## Hg₄SSeTe₂ (R3m), keeping the Cd₄SSeTe₂ lattice
DFT-PBEsol results
DOS within ~0.2 eV of E_F: 0.062 states/eV per atom

## Ta₂TiMo₃ (P4/mmm)
DFT-PBEsol results
DOS within ~0.2 eV of E_F: 1.080 states/eV per atom
G_Hill: 56.14 GPa
polycrystalline Young's modulus (Hill): 155.4 GPa
C11: 340.2 GPa
C12: 156.1 GPa
C13: 172.3 GPa

## InGa4Bi5 (I-4m2)
DFT-HSE06 results
DOS within ~0.2 eV of E_F: 0.035 states/eV per atom

## C49 TiSi2 (Cmcm)
DFT-r2SCAN results
DOS within ~0.2 eV of E_F: 0.248 states/eV per atom
isotropically averaged Drude plasma energy: 3.311 eV
direction-averaged ρλ: 22.00 10⁻¹⁶ Ω m²
experimental value: TiSi2 (Fddd): plasma energy 4.2 eV (optical)